First-principles data

NFO [Ima2]
functional: r²SCAN+U
ρ: 5.16 g/cm^3
decomposition energy (negative if stable): 121 meV/atom
lab value: NiFe2O4 (spinel, Fd-3m): density = 5.38 g/cm³ (298 K)

SrHfSnS5 [P21/c]
functional: DFT-r2SCAN
ρ: 4.03 g/cm^3
decomposition energy (negative if stable): 130 meV/atom
cohesive energy per atom: 4.64 eV atom⁻¹

NbWCo2 [C2/m]
functional: DFT-r2SCAN
ρ: 12.07 g/cm^3
decomposition energy (negative if stable): 56 meV/atom
cohesive energy per atom: 5.97 eV atom⁻¹
Fermi-level density of states: 0.81 per eV per atom

monoclinic TlGaSe2 [C2/c]
functional: DFT-r2SCAN
ρ: 6.27 g/cm^3
decomposition energy (negative if stable): -85 meV/atom
cohesive energy per atom: 3.19 eV atom⁻¹
lab value: density = 6.34 g/cm³ (single crystal, 293 K)

Sr2Gd2O5 [P4/mmm]
functional: DFT-r2SCAN
ρ: 6.02 g/cm^3
decomposition energy (negative if stable): 258 meV/atom
cohesive energy per atom: 6.00 eV atom⁻¹

Mn2MoIn [Fm-3m]
functional: DFT-PBEsol
ρ: 9.55 g/cm^3
decomposition energy (negative if stable): 337 meV/atom
Fermi-level density of states: 0.66 per eV per atom

Cu4OI2 [P-42m]
functional: r²SCAN+rVV10
ρ: 5.10 g/cm^3
decomposition energy (negative if stable): 126 meV/atom
cohesive energy per atom: 3.40 eV atom⁻¹

Fe3Al5 [P4/mmm]
functional: DFT-r2SCAN
ρ: 5.03 g/cm^3
decomposition energy (negative if stable): 33 meV/atom
cohesive energy per atom: 4.21 eV atom⁻¹
Fermi-level density of states: 0.31 per eV per atom

Ti3MoN5 [Cmc21]
functional: DFT-r2SCAN
ρ: 5.58 g/cm^3
cohesive energy per atom: 6.32 eV atom⁻¹
Fermi-level density of states: 0.20 per eV per atom

Co2FeRuS5 [Cm]
functional: r²SCAN+rVV10
ρ: 4.85 g/cm^3
decomposition energy (negative if stable): 211 meV/atom
cohesive energy per atom: 4.49 eV atom⁻¹
Fermi-level density of states: 0.38 per eV per atom

BaCu2NbN3 [Cm], no spin
functional: DFT-r2SCAN
ρ: 6.41 g/cm^3
cohesive energy per atom: 4.95 eV atom⁻¹
Fermi-level density of states: 0.115 per eV per atom

HfMnZn2 [I4/mmm]
functional: DFT-r2SCAN
ρ: 9.53 g/cm^3
decomposition energy (negative if stable): 145 meV/atom
cohesive energy per atom: 3.22 eV atom⁻¹
Fermi-level density of states: 0.54 per eV per atom

GaGe3N5 [Pnma]
functional: DFT-r2SCAN
ρ: 5.34 g/cm^3
decomposition energy (negative if stable): 80 meV/atom
cohesive energy per atom: 4.46 eV atom⁻¹

Be2GeON2 [Cmc21]
functional: DFT-r2SCAN
ρ: 4.40 g/cm^3
decomposition energy (negative if stable): 55 meV/atom
cohesive energy per atom: 5.43 eV atom⁻¹

Co2Hf2NbN5 [Cm]
functional: DFT-r2SCAN
ρ: 9.72 g/cm^3
decomposition energy (negative if stable): 75 meV/atom
cohesive energy per atom: 6.34 eV atom⁻¹

ScAl4Bi4 [P-3m1]
functional: r²SCAN+rVV10
ρ: 6.15 g/cm^3
decomposition energy (negative if stable): 296 meV/atom
cohesive energy per atom: 3.18 eV atom⁻¹
Fermi-level density of states: 0.33 per eV per atom